Computed values

compound & system & functional & remark & result \\
\hline
the reaction Ru(acac)2(CO)2* + O* → Ru(acac)2(CO)* + CO2* on Ru(0001) precovered with 5.0 O per nm² & 1.59 nm² cell, acac: acetylacetonate & harmonic transition-state theory on optB88-vdW//rev-vdW-DF2 & the same calculation in rev-vdW-DF2 missed its lab check on clean surfaces' barriers; the barrier may be too low, as DFT didn't follow the whole path; DFT didn't follow the whole path; may be too fast, as any rise to the separated fragments isn't counted & log₁₀(k1/s⁻¹), forward step, per site with θ = 1 for each adsorbed reactant, T = 200 °C -3.2; log₁₀(k1/s⁻¹), forward step, per site with θ = 1 for each adsorbed reactant, T = 300 °C -0.4; log₁₀(k1/s⁻¹), forward step, per site with θ = 1 for each adsorbed reactant, T = 400 °C 1.6 \\
heavily doped ZnSe (F-43m) with 1.56% substitution of Zn by Li ([Li] = 3.4×10²⁰ cm⁻³) & periodic dopants in charge state q = 0, undoped lattice parameters from r2SCAN, w/o SOC & LAK on r2SCAN geometries & the same calculation in HSE06 missed its lab check & calculated Δ(EC − EV) on doping for the host-like band edges 0.013 eV \\
O vacancy with added N near the interface of Al2O3 on cation-terminated In0.5Ga0.5As(001) & In0.5Ga0.5As side, 0.1 Å from interface 1, i.e. the upper (001) face of In0.5Ga0.5As with cation termination meeting Al2O3 & DFT (r2SCAN) & one site in one model; includes a wider rearrangement of the stack; not checked against measurements & N binding energy at fixed charge state q = 0 (free-atom reference, positive = bound) 3.83 eV; N binding energy at fixed charge state q = -1 (free-atom reference, positive = bound) 6.30 eV; binding energy (BE) relative to gas-phase atomic N (EF − E_VBM = 0 in In0.5Ga0.5As, positive means bound) 4.11 eV; Eb vs. free N atom (EF = Ev + Eg/2 in In0.5Ga0.5As, > 0 if bound) 4.02 eV; N removal energy referenced to the free atom at EF = Ev + Eg of In0.5Ga0.5As (positive if bound) 3.92 eV \\
amorphous 2:3:1 indium-gallium-zinc oxide & O atom (bonded to 2 In and 1 Ga at 1.86 to 2.09 Å), sample 5, generated by quenching, no defect introduced & HSE06 on r2SCAN geometries & such values missed their lab check; a learned potential made the glass & nuclear quadrupole coupling constant C_Q of ¹⁷O 6.08 MHz \\
theta-alumina & Mg incorporated on the Al sublattice, charge +1, spin 1, on the Al site with 6 O at a mean 1.93 Å, about Cs symmetry, nucleus: O with 3 Al at 1.77 to 1.87 Å, 2.62 Å from the atom with the most spin, mean of 2 alike & r2SCAN on HSE06 geometries & - & nuclear quadrupole coupling constant of ¹⁷O 3.18 MHz; site spin magnetisation (Voronoi-cell integration) 0.077 electrons \\
amorphous 1:3:2 indium-gallium-zinc oxide & In atom (bonded to 5 O; 3.36 Å from the defect) at interstitial H (charge +1; as a hydroxyl; nearest metals Ga at 2.4 Å, Ga at 2.5 Å, Ga at 2.5 Å, Zn at 2.6 Å and In at 3.1 Å) & DFT (r2SCAN) & not checked against measurements; a learned potential made the glass; without the cell's charged background, about 0.2 eV higher per unit of positive charge; with the core hole its sign may differ & In 1s XPS binding energy shift (initial-state approximation) referenced to the mean of all In sites in the defect-free film 0.28 eV; initial-state indium 1s core-electron binding energy minus that of the same atom without the defect 0.17 eV \\
P on S's site in free-standing monolayer MoS2 (2H) under 4% biaxial tension & - & r2SCAN+rVV10 & such values missed their lab check & (−1/0) thermodynamic transition level above the valence band edge 0.46 eV; (−1/0) thermodynamic transition level below the conduction band edge 0.42 eV; vacuum-referenced (0/-1) charge transition level -5.44 eV \\
gaseous GaCp & name: (cyclopentadienyl)gallium & binary-encounter-Bethe (BEB) theory on Hartree-Fock orbitals with an ωB97M-V threshold & not checked against measurements & total electron-impact ionization cross section at 10 eV 0.748 Å² \\
gaseous Cd(C6H16N2)(hfac)2 (C6H16N2 has SMILES CCN(CC)CCN) & from the crystal with space group Pbca, 8 formula units per primitive cell, an ordered model of a disordered crystal & rev-vdW-DF2 & - & electric dipole moment 9.25 D; d_avg(Cd–O) 2.296 angstrom; d_avg(Cd–N) 2.388 angstrom \\
clean (110) surface of tungsten & band of the antisymmetric deformation of CH3 bonded to Si (2 modes per cell) at the reacting site after the step SiMe3(NMe2) → SiMe3* + NMe2*, cell area 1.1 nm² & rev-vdW-DF2 & not checked against measurements; the product may have lower forms & infrared intensity per cell for polarization perpendicular to the surface 0.2 km/mol \\
the reaction (CH3)2NNH2* → N(CH3)2* + NH2* on Rh(111) precovered with 1.9 (EtCp) per nm² & 1.57 nm² cell & optB88-vdW//rev-vdW-DF2 & the same calculation in rev-vdW-DF2 missed its lab check on clean surfaces' barriers; any barrier to entering the layer is left out & transition-state energy referenced to the vapor-phase reactant -1.00 eV \\
Si-site vacancy close to the interface of a HfO2/SiO2 bilayer on Si(110) & 6.5 Å into the Si from interface 4, the lower (110) face of Si against SiO2, at a site bonded to 4 Si & hybrid DFT (HSE06) & one site in one model; this method missed its lab check & isotropic part of the 29Si hyperfine tensor at the atom with the largest spin, charge state -1 -386.9 MHz \\